First-principles data

* pyridine adsorbed on amorphous SiO2 with 4.1 F per nm², coverage 0.69 per nm², intact: r2SCAN+rVV10 (remark: not checked against measurements; one small patch, and a learned potential made the glass; the surface is metastable, as it has a lower form) adsorption energy E_ads (negative = exothermic) -0.68 eV